{"compound": "intermetallic Au₅In", "space_group": "R32, no. 155", "method": "r²SCAN", "shear modulus [GPa]": 17, "modulus of elasticity in tension [GPa]": 50}
{"compound": "MgMn(BO₃)₂", "space_group": "R3̄, no. 148", "method": "r²SCAN+U", "shear modulus [GPa]": 102, "modulus of elasticity in tension [GPa]": 253}
{"compound": "Li₂ZrSiO₅", "space_group": "P4/nmm, no. 129", "method": "r²SCAN", "shear modulus [GPa]": 70.1, "modulus of elasticity in tension [GPa]": 178}
{"compound": "Fe₃Al₃Cr₂O₁₂ (iron aluminum chromium oxide)", "space_group": "R3̄, no. 148", "method": "r²SCAN+U", "shear modulus [GPa]": 120.3, "modulus of elasticity in tension [GPa]": 308}
{"compound": "SrFe2O4", "space_group": "P21/c", "method": "r²SCAN+U", "shear modulus [GPa]": 32, "modulus of elasticity in tension [GPa]": 86}
{"compound": "CaLa2S4", "space_group": "I-42d", "method": "r²SCAN", "shear modulus [GPa]": 35, "modulus of elasticity in tension [GPa]": 90, "measured": "CaLa2S4 (phase not stated): Young's modulus = 96 GPa (described as glass-ceramic)"}
{"compound": "SrCo2As2", "space_group": "I4/mmm", "method": "r²SCAN", "shear modulus [GPa]": 40, "modulus of elasticity in tension [GPa]": 102}
{"compound": "CoMn₂O₅(OH)", "space_group": "P2₁, no. 4", "method": "r²SCAN+rVV10", "shear modulus [GPa]": 150, "modulus of elasticity in tension [GPa]": 370}
{"compound": "CaNi₂Si₂ (calcium nickel silicide)", "space_group": "I4/mmm, no. 139", "method": "r²SCAN", "shear modulus [GPa]": 63, "modulus of elasticity in tension [GPa]": 159}
{"compound": "intermetallic TiPtGa", "space_group": "P6₃/mmc, no. 194", "method": "r²SCAN", "shear modulus [GPa]": 60, "modulus of elasticity in tension [GPa]": 161}
{"compound": "KPbBi", "space_group": "P63mc", "method": "r²SCAN+rVV10", "shear modulus [GPa]": 11, "modulus of elasticity in tension [GPa]": 29}
{"compound": "Cs₂Au₃As₂ (cesium gold arsenide)", "space_group": "P3̄m1, no. 164", "method": "r²SCAN+rVV10", "shear modulus [GPa]": 5, "modulus of elasticity in tension [GPa]": 14}
{"compound": "MgNbO₃F", "space_group": "Pc, no. 7", "method": "r²SCAN", "shear modulus [GPa]": 64.2, "modulus of elasticity in tension [GPa]": 165}
{"compound": "chalcopyrite BeSiAs₂", "space_group": "I4̄2d, no. 122", "method": "r²SCAN", "shear modulus [GPa]": 63.9, "modulus of elasticity in tension [GPa]": 153}
{"compound": "RbPbY4Te4", "space_group": "R-3m", "method": "r²SCAN", "shear modulus [GPa]": 26, "modulus of elasticity in tension [GPa]": 64}
{"compound": "EuIrSi (europium iridium silicide)", "space_group": "I4₁md, no. 109", "method": "r²SCAN", "shear modulus [GPa]": 31, "modulus of elasticity in tension [GPa]": 84}